Crystal & Symmetry & Case & Theory & Remark & Bulk modulus K [GPa] & experimental value \\
\hline
Al2BaCa2Cu2 & #166 & - & MACE-MPA-0 (machine-learned potential) & doubtful: it relaxed to a cell whose proportions differ from the given one's by over 8% & 28 & - \\
CaPtPd2 & P4/mmm & - & r²SCAN & - & 127 & - \\
Mg2La2Sb2C & I4/mmm & - & HSE06 & - & 58 & - \\
SrLi2Pd & Cmcm & - & PBEsol & - & 28 & - \\
Al2As5In4Sb & #156 & - & PET-OMat-S+D3(BJ) (machine-learned potential) & - & 55 & - \\
Ba2ZrPbO6 & C2/m & - & SevenNet-0 (machine-learned potential) & - & 124 & - \\
ZnSiO3 (zinc metasilicate) & #38 & at the lattice parameters of ZnGeO3 & PBEsol & - & 62 & unstrained ZnSiO3 (ilmenite): bulk modulus = 216 GPa (K' assumed 4, static compression XRD) \\
C6HfMo2Ti4Zr & #6 & - & PET-OMat-S (machine-learned potential) & - & 194 & - \\
As2Ba5OTe & #123 & - & MACE-MPA-0 (machine-learned potential) & - & 35 & - \\
ScInSe3 & R3m & - & r2SCAN+D3(BJ) & - & 37 & - \\
MoCr8 & I4/mmm & - & PET-OMat-S (machine-learned potential) & - & 207 & - \\
PPdRh & #129 & at the lattice parameters of RhPdAs & SevenNet-l3i5 (machine-learned potential) & - & 103 & - \\
Mg3Cu4Al & I4/mmm & - & r²SCAN & - & 88 & - \\
AuIrS4 & #10 & - & PET-MAD-S 1.6 (machine-learned potential) & - & 63 & - \\
AlBa3GaSn2 & #44 & - & HSE06 & - & 33 & - \\
PtW8 & #139 & - & EAM (force field) & - & 284 & - \\
Ac2H2SeTe & #164 & at the lattice parameters of Ac2SeTeF2 & PBEsol & - & 52 & - \\
Au3Cu2 & #166 & at the lattice parameters of Pd3Cu2 & PBEsol & - & 304 & - \\
CdHgSe2 & P-4m2 & - & PBEsol+D3(BJ) & - & 65 & - \\
CrNb3 & #123 & - & PBEsol & - & 197 & - \\
CuNb2Sb3 & P-4m2 & - & r²SCAN & - & 128 & - \\
Co4AgTi5 & P4/mmm & - & EAM (force field) & doubtful: it relaxed to a cell whose proportions differ from the given one's by over 8% & 129 & - \\
VRuFeIn & F-43m & - & HSE12s & - & 212 & - \\
C3N6Y2 & #12 & - & PET-MAD-S 1.6 (machine-learned potential) & - & 103 & - \\
AgTe2Y & #12 & - & r²SCAN & - & 35 & - \\
LaScO3 & Imma & on the lattice of LaYO3 & PBEsol & - & 80 & - \\
AgMgNi2Sc4 & #166 & - & r²SCAN & - & 87 & - \\
CoMo2Si2 & C2/m & - & PET-OMat-S (machine-learned potential) & - & 220 & - \\
chalcopyrite silver indium diselenide & #122 & - & PBEsol & - & 54 & bulk modulus = 42 GPa (chalcopyrite) \\
C2GaW3 & #194 & - & PET-OMat-S (machine-learned potential) & - & 223 & - \\
Ag7Mg & #69 & - & PBEsol & - & 108 & - \\
LiZrPt2 & P4/mmm & - & PBEsol & doubtful & 157 & - \\